Computed values

Q: What does DFT-HSE06 give for a H substitutional on N (HN) in θ-TaN (5.56% H)?
A: The density of states within about 0.4 eV of the Fermi level is 0.171 states/eV per atom.

Task: estimate the DFT-r2SCAN result for a neutral Al-on-Co antisite (8-fold site) in TiIr2Co3Al2 (P-4m2) (32-atom cell).
Answer: density of states within about 0.4 eV of the Fermi level 0.371 states/eV per atom, spin polarisation near the Fermi level 7.42 %, net spin moment of the cell 16 μB and largest spin moment on one atom 2.116 μB

Task: estimate the EV93 result for an Au substitutional on Fe (AuFe) in CsCl-type FeSi (1 in 16).
Answer: density of states within about 0.4 eV of the Fermi level 0.580 states/eV per atom, spin polarisation near the Fermi level 29.68 %, net spin moment of the cell 2.683 μB and largest spin moment on one atom 0.507 μB

Task: estimate the DFT-r2SCAN result for Ru₅Pt₇ (Cm, No. 8).
Answer: density of states within about 0.4 eV of the Fermi level 0.991 states/eV per atom

Q: What does r2SCAN+rVV10 give for a Zn substitutional on Ni (ZnNi) in Ir₂CoNi (I4/mmm, No. 139) (1 in 8)?
A: The density of states within about 0.4 eV of the Fermi level is 1.002 states/eV per atom, the spin polarisation near the Fermi level is 3.94 % and the largest spin moment on one atom is 2.250 μB.

Q: What does HISS give for a Ga substitutional on Ge (GaGe) (site 2 of 3) in Ti₃Nb₃Ge₄ (C2, No. 5) (1 in 12)?
A: The density of states within about 0.4 eV of the Fermi level is 0.298 states/eV per atom.

Task: estimate the DFT-r2SCAN result for P substituting for Ge (next to 1 Ge, 1 Si and 2 Sn) in Sn2SiGe2 (Cm) (12.5% P).
Answer: density of states within about 0.4 eV of the Fermi level 0.234 states/eV per atom

Q: What does r2SCAN+SOC give for a Ga substitutional on Ge (GaGe) (site 2 of 7) in ordered Sn₀.₁₈₇₅Ge₀.₄₃₇₅Si₀.₃₇₅ (Cm, No. 8) (1 in 14)?
A: The density of states within about 0.4 eV of the Fermi level is 0.095 states/eV per atom.

Task: estimate the HSE12 result for a neutral Cu-site vacancy (VCu) in ScNi₄Cu (F4̄3m, No. 216) (24-atom cell).
Answer: density of states within about 0.4 eV of the Fermi level 0.480 states/eV per atom

Task: estimate the DFT-r2SCAN result for a neutral Zn-on-Ti antisite (site 1 of 3) in Ti5Ru6Zn (Immm) (24-atom cell).
Answer: density of states within about 0.4 eV of the Fermi level 0.537 states/eV per atom

Task: estimate the DFT-r2SCAN result for MgTiTa (P4/nmm, No. 129).
Answer: density of states within about 0.4 eV of the Fermi level 0.905 states/eV per atom

Q: What does DFT-PBEsol give for CoNiPt₂ (P1̄, No. 2)?
A: The density of states within about 0.4 eV of the Fermi level is 1.245 states/eV per atom, the spin polarisation near the Fermi level is -48.80 %, the largest spin moment on one atom is 1.921 μB and the energy of mixing from NiPt and CoPt in the C2/m structure is -1.860 meV/atom.